First-principles data

## rhombohedral V4C3 (vanadium carbide) (R-3m), (11-20) face, 4.3 Å thick layer
r²SCAN results
calculated band gap: 0.0 eV

## trigonal PtBaTeO6 (P312), (11-20) face, 5.3 Å thick layer
GGA-PBEsol results
remark: doubtful: the cells may differ in a second way, such as a distortion that only some of them made, so their differences needn't come from the stated change
ionization potential: 6.1 eV

## HgGaSbTe (R3m), (11-20) surface, 11.1 Å film
N12-SX results
calculated smallest direct gap: 1.213 eV

## Mn6Co5Ni (Immm), (001) surface, 6.0 Å film
r2SCAN+rVV10 results
density of states within about 0.2 eV of the Fermi level: 0.545 states/eV per atom
largest spin moment on one atom: 3.753 μB

## cubic W-Ag compound W3Ag (Pm-3m), vanadium-on-W substitution, 1 in every 24 substituted
GGA-PBEsol results
density of states within about 0.4 eV of the Fermi level: 0.633 states/eV per atom

## monoclinic MoWS2Te2 (P2/m), 2D slab, 3L
r2SCAN+D3(BJ) results
remark: doubtful
electron affinity: 3.4 eV

## monoclinic Ca-Pd-Au compound Ca2Pd2Au3 (C2/m), (001) face, 19.2 Å thick layer
HISS results
calculated band gap: 0.0 eV

## hexagonal Ca3PdAl3Ge2 (calcium palladium aluminum germanide) (P-62m)
HSE results
bulk modulus: 70 GPa